monoclinic Rb₂Li₂Zn₂Te₃S in C2 was studied in MACE-MPA-0 (machine-learned potential), where its atomic volume equals 29.4 Å3/atom.